First-principles data

compound & theory & energy of the spin-zero state above the triplet [eV] \\
\hline
3C-SiC:NV⁻ (Ge cap, ¹³C = 1.3%, ²⁹Si = 3.9%) & r2SCAN broken-symmetry total energies & 0.18 \\